Calculated properties

GaAl2N3 (P3m1), neutral vacant Al site (Va_Al) (site 4 of 4), 48-site supercell | r²SCAN | net spin moment of the cell 3 μB | largest spin moment on one atom 0.523 μB